Q: What does r2SCAN give for Ge4Ir3La2Zr (space group No. 115)?
A: The average Bader charge of La is 1.60 e, the average Bader charge of Zr is 1.50 e, the average Bader charge of Ir is -1.33 e and the average Bader charge of Ge is -0.17 e.

Q: What does r²SCAN+U give for Tl2MnF4 (space group I4/mmm)?
A: The average Bader charge of Tl is 0.86 e, the average Bader charge of Mn is 1.64 e and the average Bader charge of F is -0.84 e.

Task: estimate the r2SCAN result for Ag4Zn (space group C2/m).
Answer: average Bader charge of Ag -0.07 e and average Bader charge of Zn 0.30 e

Task: estimate the r2SCAN result for FO3TeY (space group No. 11).
Answer: average Bader charge of Y 2.36 e, average Bader charge of Te 2.34 e, average Bader charge of O -1.29 e and average Bader charge of F -0.83 e

Q: What does r2SCAN give for AgAu9Pd2 (space group No. 123)?
A: The average Bader charge of Pd is 0.08 e, the average Bader charge of Ag is 0.31 e and the average Bader charge of Au is -0.05 e.

Q: What does r²SCAN+rVV10 give for Cl6Na3Pb (space group No. 148)?
A: The average Bader charge of Na is 0.89 e, the average Bader charge of Pb is 1.54 e and the average Bader charge of Cl is -0.70 e.

Q: What does r2SCAN give for AuBaGaGe2 (space group No. 119)?
A: The average Bader charge of Ba is 1.28 e, the average Bader charge of Au is -0.77 e, the average Bader charge of Ga is 0.12 e and the average Bader charge of Ge is -0.31 e.

Q: What does r2SCAN give for Au6Cu2Ge (space group No. 12)?
A: The average Bader charge of Cu is 0.37 e, the average Bader charge of Au is -0.21 e and the average Bader charge of Ge is 0.53 e.

Q: What does r2SCAN give for Mn12Ti (space group No. 115)?
A: The average Bader charge of Ti is 1.20 e and the average Bader charge of Mn is -0.10 e.

Q: What does r2SCAN give for Au4Ga2Zr (space group No. 166)?
A: The average Bader charge of Zr is 1.81 e, the average Bader charge of Au is -0.74 e and the average Bader charge of Ga is 0.58 e.

Q: What does r²SCAN+rVV10 give for VSbF10 (space group P-1)?
A: The average Bader charge of V is 2.59 e, the average Bader charge of Sb is 3.40 e and the average Bader charge of F is -0.60 e.

Task: estimate the r2SCAN result for NiPt4Sb3Sr2 (space group No. 115).
Answer: average Bader charge of Sr 1.44 e, average Bader charge of Ni 0.21 e, average Bader charge of Pt -1.04 e and average Bader charge of Sb 0.36 e